Calculated properties

Ba₃Bi₂O₈ in R3̄m, rhombohedral by HSE06 with spin-orbit coupling where it matters, at 300 K -> density-of-states mass of the electrons in HSE06 0.40 mₑ
ScTa₂S₆ in C2/m, monoclinic by r²SCAN+rVV10 -> formation energy -1.41 eV per atom